DFT results

| crystal | space group | system | theory | remark | 589 nm extinction coefficient |
|---|---|---|---|---|---|
| tetragonal CrAs | I41md | - | PBEsol | doubtful: two programs disagree under PBEsol | 2.383 |
| orthorhombic GeS | Pnma | +3.6% shear, axes [010] and [001] | r²SCAN+rVV10 | doubtful | 0.395 |
| epsilon-FeSi | P213 | - | PBEsol | doubtful: two programs disagree under PBEsol | 2.097 |
| orthorhombic InGa3PSb3 | Amm2 | biaxially strained by -3% in the (100) plane | r2SCAN | doubtful | 1.024 |